compound & symmetry & case & measured & theory & remark & result \\
\hline
In$_{4}$GaAlP$_{6}$ & P3m1 & - & - & rSCAN & - & calculated maximum bandgap in the neighbourhood of the Fermi energy 1.045 eV; calculated E$_{LUMO}$ − E$_{HOMO}$ 1.045 eV \\
Zn5SSe3Te & P1 & - & - & HSE06 & - & calculated maximum bandgap in the neighbourhood of the Fermi energy 2.027 eV; calculated E$_{LUMO}$ − E$_{HOMO}$ 2.027 eV \\
LuGaB$_{2}$O$_{5}$N & P1 & long dopant–dopant distance & - & vdW-DF-C09 & doubtful & calculated maximum bandgap in the neighbourhood of the Fermi energy 3.254 eV \\
CrVO4-type PVO4 & Cmcm & Sn substituting for P, 1 in 6 & - & r2SCANh & not the ground state & calculated maximum bandgap in the neighbourhood of the Fermi energy 0.981 eV; calculated E$_{LUMO}$ − E$_{HOMO}$ 0.591 eV; total spin moment m$_{s}$ of the cell 11 Bohr magnetons; maximum local spin moment 1.883 Bohr magnetons \\
Li$_{2}$NbO$_{3}$ & C2/m & Sb substitutional on Nb, 1 in every 6 substituted & - & HSE06 & - & calculated maximum bandgap in the neighbourhood of the Fermi energy 2.311 eV; calculated E$_{LUMO}$ − E$_{HOMO}$ 1.907 eV \\
rhombohedral barium bismuthate & R$\bar{3}$ & - & - & HSE06 & - & calculated maximum bandgap in the neighbourhood of the Fermi energy 1.015 eV; calculated E$_{LUMO}$ − E$_{HOMO}$ 1.015 eV \\
ordered Mg$_{0.125}$Zn$_{0.875}$S$_{0.625}$Se$_{0.375}$ & P3m1 & - & - & r²SCAN & - & calculated maximum bandgap in the neighbourhood of the Fermi energy 2.106 eV; calculated E$_{LUMO}$ − E$_{HOMO}$ 2.106 eV \\
YSc$_{4}$InN$_{6}$ & P3m1 & - & - & GGA-PBEsol & - & calculated maximum bandgap in the neighbourhood of the Fermi energy 0.332 eV; calculated E$_{LUMO}$ − E$_{HOMO}$ 0.332 eV \\
gadolinium titanate pyrochlore & - & - & band gap 3.5 eV (cubic pyrochlore), ordered moment 7 μB (pyrochlore, polycrystal, for Gd, 0.8 K, on the ordered three quarters of Gd spins, intermediate phase, 160Gd-enriched, polarised neutron diffraction) & DD-RSH-CAM & - & calculated maximum bandgap in the neighbourhood of the Fermi energy 5.524 eV; calculated E$_{LUMO}$ − E$_{HOMO}$ 5.524 eV; maximum local spin moment 6.897 Bohr magnetons \\
antiperovskite Ca3SnO & Pm-3m & - & - & HSE06 & - & calculated maximum bandgap in the neighbourhood of the Fermi energy 0.375 eV; calculated E$_{LUMO}$ − E$_{HOMO}$ 0.375 eV \\
ilmenite NiTiO3 & R-3 & Mo substituting for Ti, 12.5% Mo & - & HSE06 & not the ground state; doubtful & calculated maximum bandgap in the neighbourhood of the Fermi energy 1.672 eV; calculated E$_{LUMO}$ − E$_{HOMO}$ 1.672 eV; total spin moment m$_{s}$ of the cell 14 Bohr magnetons; maximum local spin moment 1.713 Bohr magnetons \\
RbK2BiI6 & R3 & - & - & DD-RSH-CAM & - & calculated maximum bandgap in the neighbourhood of the Fermi energy 4.936 eV; calculated E$_{LUMO}$ − E$_{HOMO}$ 4.936 eV \\